Calculated properties

1. wurtzite BeS (P63mc): r²SCAN net magnetic moment 0.00 μB per atom
2. RuSbS (P21/c): r2SCAN+rVV10 net magnetic moment 0.00 μB per atom
3. Na₃SnF₇ (Imma): r2SCAN+rVV10 net magnetic moment 0.00 μB per atom
4. Ag₁₆ScIn₇Al₈Se₃₂ (I4̄): HSEsol net magnetic moment 0.00 μB per atom
5. ZrV₂Se₄ (C2/m): r²SCAN net magnetic moment 0.00 μB per atom
6. Sr₃CaHf₄O₁₂ (Pm): r²SCAN net magnetic moment 0.00 μB per atom
7. U₂Pt₃Al (C2/m): r²SCAN net magnetic moment 0.00 μB per atom
8. lautite (CuAsS) (Pnma): r2SCAN+rVV10 net magnetic moment 0.00 μB per atom
9. Sc₅In₂Bi₂ (Cmce): r²SCAN (remark: the magnetic order is undecided) net magnetic moment 0.09 μB per atom
10. PdSn3 (Cmce): r²SCAN net magnetic moment 0.00 μB per atom
11. PdSeO4 (C2/c): r2SCAN+rVV10 net magnetic moment 0.00 μB per atom
12. CaLaCu4 (Imm2): r²SCAN net magnetic moment 0.00 μB per atom